First-principles data

Compound, Symmetry, Case, Method, Remark, Calculated electronic band gap [eV]
Ga₂MgBa₂As₄, "C2/m, No. 12", -, OFR2, doubtful: the gap is so narrow that the bands may be crossed or inverted, 0.04
(001) AlPtSc surface, "Pnma, No. 62", 3.8 Å film, optPBE-vdW, -, 0.00
In₃Al₃Pt₄, "Cm, No. 8", -, HISS, -, 0.00
AlBa₂, "P6̄2m, No. 189", -, hybrid DFT (HSE06), -, 0.00
TiSc₄As₅, -, "(100)-oriented slab, about 8 Å thick ({310} on the underlying cubic axes), with Mg for the outermost Sc", hybrid DFT (HSE06), -, 0.00
In3AlAs2Sb2, P3m1, "(11-20) surface, 10.9 Å film", hybrid DFT (HSE06), -, 1.32
MgCuZn2Se4, I-42m, "(100) surface, 8.4 Å film", hybrid DFT (HSE06), -, 0.00
(100) Ir₂TaScCa surface, "I4̄m2, No. 119", 8.7 Å film, hybrid DFT (HSE06), -, 0.00
(001) NiZrSi₂ surface, "Cmcm, No. 63", 9.6 Å film, HISS, -, 0.00
Pd₂NiCo₃Fe₂, "P1̄, No. 2", -, HISS, -, 0.00
AgNbTaS₄, "P3m1, No. 156", "2D sheet, 1 layer", rVV10, -, 0.00
(101̄0) Sn₂In₃RhLa₃ surface, "P6̄2m, No. 189", 19.9 Å film, hybrid DFT (HSE06), -, 0.00
ZnCd₂Mg₂S₅, "Cm, No. 8", -, DFT (PBEsol), -, 1.94
(101̄1) Ga₈Pd₆Mg surface, "R3̄, No. 148", 11.8 Å film, hybrid DFT (HSE06), -, 0.00
PbSnGeBr₆, "P312, No. 149", -, r²SCAN+rVV10, -, 2.16
Co₅ZrHf₄, "P4/mmm, No. 123", -, PBEsol+DMFT, -, 0.00
FrCuO2, Cmcm, "(100) surface, 8.2 Å film", hybrid DFT (HSE06), -, 2.70
Al₂GaP₃, "Cmc2₁, No. 36", -, HISS+SOC, -, 2.77
Na10AsPO8Te2, P-4m2, -, hybrid DFT (HSE06), -, 3.47
Sn₂VS₂Se₄, "Cm, No. 8", -, HSEsol, -, 0.00
(010) Ga₅Co₂La surface, "Immm, No. 71", 13.7 Å film, DFT (PBEsol), -, 0.00
(100) AlCu₂LaMg surface, "I4̄m2, No. 119", 8.3 Å film, HSEsol, -, 0.00
(112̄0) AuBa₂P surface, "R3̄m, No. 166", 18.5 Å film, hybrid DFT (HSE06), -, 0.97
Ir₂Ta₅Zr, "P4̄m2, No. 115", -, DFT (PBEsol), -, 0.00